| formula | symmetry | system | theory | remark | result |
|---|---|---|---|---|---|
| HfRe2 | No. 194 | crystal structure from r2SCAN | r2SCAN with spin–orbit coupling | - | mean Fermi velocity 3.33 ×10⁵ m/s |
| [Zn(C2H3N3)(H2O)5]²⁺(aq) + C2H3N3(aq) ⇌ [Zn(C2H3N3)2(H2O)4]²⁺(aq) + H2O | - | ligand, in any protonation state: 1,2,4-triazole | ωB97M-V/SMD//B3LYP-D4 with no outer waters | this method missed its lab check; the method's mean absolute error on like measurements is 8.1 log units | log10 of the binding constant at 25 °C -1.3; standard Gibbs energy of reaction at 25 °C 7.7 kJ/mol |
| Rh | Fm-3m | Ga on Rh's site at the top of the slip by 1/6[11-2] on (111) | r2SCAN | - | Bader charge of Ga (on the site nearest the fault plane) 0.65 e; distance from Ga to its nearest atom (on the site nearest the fault plane) 2.624 Å; Bader charge of Ga (far from the fault) 0.68 e; distance from Ga to its nearest atom (far from the fault) 2.682 Å; relaxation volume (far from the fault) 0.2 Å³ |
| non-crystalline Si3N4 with 4.3 surface NH2 and 4.3 surface NH per square nanometer | - | reaction N-H* + SiMe2(tBu)(NMe2) → N-SiMe2(tBu)* + HNMe2 (SiMe2(tBu)(NMe2) = (tert-butyl)(dimethylamino)dimethylsilane), slab cell with a surface area of 1.16 nm² | r2SCAN+rVV10 | one patch of a glass that a learned potential made; the slab has a lower form | H-N distance at the transition state (a bond that the reaction forms) 1.08 Å; Si-N distance at the transition state (a bond that the reaction forms) 2.31 Å; N-H distance at the transition state (a bond that the reaction breaks) 1.63 Å; Si-N distance at the transition state (a bond that the reaction breaks) 1.92 Å; lower bound on the transition state's imaginary frequency 141 cm-1; zero-point correction to the transition-state energy (relative to the separated reactants) 0.07 eV |
| (100)-oriented Si0.5Ge0.5 in the 2×1 dimer reconstruction with one chemisorbed H at every dimer atom | - | O atom (in C2H2F3O2; bonded to H and C) of reacted CF3COOH (turned into C2H2F3O2 (with H from the slab, on Si)), adsorbed at a surface density of 0.82 × 10¹⁴ per cm² | r2SCAN+rVV10 | one random arrangement of the alloy; other products may be lower | bond length O-H 0.97 Å; bond length O-C 1.39 Å; height above the adsorbate-free surface's top heavy atom 1.4 Å |
| amorphous InGaZnO_x (In/Ga/Zn molar ratio 4/2/3) | - | Zn atom (bonded to 4 O at 1.89 to 2.07 Å), pristine structure from quench run 2 | r2SCAN with semicore states | such values missed their lab check; a learned potential made the glass | quadrupole coupling C_Q of ⁶⁷Zn 25.7 MHz |
| AlHMe2 adsorbed on α-quartz SiO2(0001) with 9.7 geminal silanols per nm² | - | coverage 0.70 per nm², intact | r2SCAN+rVV10 | - | net Bader charge on the adsorbate 0.10 e; vacuum level shift on adsorption 0.29 eV |
| wurtzite AlN doped with 33.3% Gd on the cation sites | - | single-domain, fully relaxed Al32Gd16N48 supercell, one special quasi-random structure | PBEsol | not checked against measurements | elastic constant C11 234 GPa; elastic constant C12 124 GPa; elastic constant C13 117 GPa; elastic constant C33 220 GPa; elastic constant C44 65 GPa |
| Y5Si3 | No. 193 | crystal structure from r2SCAN | r2SCAN + Boltzmann transport with a constant mean free path | not checked against measurements | transverse orbital magnetoresistance Δρ/ρ (averaged over three axes, with field times mean free path at 100 T nm) 2.0 %; transverse orbital magnetoresistance Δρ/ρ (averaged over three axes, with field times mean free path at 1000 T nm) 36 %; longitudinal orbital magnetoresistance Δρ/ρ (averaged over three axes, with field times mean free path at 100 T nm) 0.73 %; longitudinal orbital magnetoresistance Δρ/ρ (averaged over three axes, with field times mean free path at 1000 T nm) 10 % |
| clean Cu(111) surface | - | surface Cu atom (bonded to 9 Cu, and to Ge and I of the adsorbate; level with the adsorbate-free surface's top heavy atom) beside reacted GeI4 (split into GeI (on Cu) and 3 × I (on Cu)), adsorbed at a surface density of 1.14 × 10¹⁴ per cm² | r2SCAN+rVV10 | other products may be lower | shortest bond length Cu-Cu 2.47 Å; longest bond length Cu-Cu 2.57 Å; bond length Cu-Ge (to the adsorbate) 2.68 Å; bond length Cu-I (to the adsorbate) 2.75 Å |
| reaction (MeCp)* + O* → cyclo[C(CH2)CHCHCHCH]* + OH* on Ir(211) | - | - | r2SCAN+rVV10//rev-vdW-DF2 | not checked against measurements | reaction energy (each species adsorbed separately) -0.33 eV |
| reaction SiClI* → SiI* + Cl* on Si-terminated ZrSi2(021) (axes c < a < b) | - | - | harmonic transition-state theory on RPBE//rev-vdW-DF2 | the saddle is mainly another motion than the bond's breaking | log10 of the forward rate constant in s⁻¹ (200 °C) 9.4; log10 of the forward rate constant in s⁻¹ (300 °C) 9.9; log10 of the forward rate constant in s⁻¹ (400 °C) 10.2; log10 of the backward rate constant in s⁻¹ (300 °C, per site at unit coverages) 2.8 |
| LiCa2Ge3 | Pnnm | r2SCAN structure, axes c < a < b | PBEsol | - | ballistic conductance per area (across the (001) plane) 0.309 ×10¹⁵ S/m²; ballistic conductance per area (across the (100) plane) 0.123 ×10¹⁵ S/m²; ballistic conductance per area (across the (010) plane) 0.0455 ×10¹⁵ S/m²; ballistic conductance per area (across the (110) plane) 0.0943 ×10¹⁵ S/m²; ballistic conductance per area (across the (101) plane) 0.290 ×10¹⁵ S/m²; ballistic conductance per area (across the (011) plane) 0.289 ×10¹⁵ S/m² |
| Si | - | substitutional Ta atom, charge 0, spin 1/2, about D2d symmetry, nucleus: Si with 4 Si at 2.36 Å, 8.04 Å from the atom with the most spin, mean of 8 alike | HSE06 | - | net spin on the atom (in its Voronoi cell) 0.001 electrons |
| hydroxylated monoclinic HfO2(-111) surface (2.3 terminal OH/nm², 2.3 bridging OH/nm²) | - | C atom (in C9H17HfN2O3; bonded to H, 2 C and Hf; C-C 1.38 to 1.42 Å, C-Hf 2.52 Å) of the adsorbed product of the step O-Hf(C5H5)(NMe2)2* + O3 → O-Hf(NMe2)2(C5H5O3)* (earlier: HfCp(NMe2)3 binds at O-H and loses NMe2 as HNMe2), adsorbed at a surface density of 0.76 × 10¹⁴ per cm² | HSE06 ΔSCF on r2SCAN+rVV10 geometries | not checked against measurements; the product may have lower forms | core-level C 1s binding-energy shift (relative to C bonded to H, 2 C and Hf in gaseous HfCp(NMe2)3) 0.29 eV |
| YWC2 | Pnma | r2SCAN structure, axes b < a < c | r2SCAN with spin–orbit coupling | - | ballistic conductance per area (across the (001) plane) 0.328 ×10¹⁵ S/m²; ballistic conductance per area (across the (100) plane) 0.236 ×10¹⁵ S/m²; ballistic conductance per area (across the (010) plane) 0.396 ×10¹⁵ S/m²; ballistic conductance per area (across the (110) plane) 0.367 ×10¹⁵ S/m²; ballistic conductance per area (across the (101) plane) 0.274 ×10¹⁵ S/m²; ballistic conductance per area (across the (011) plane) 0.387 ×10¹⁵ S/m² |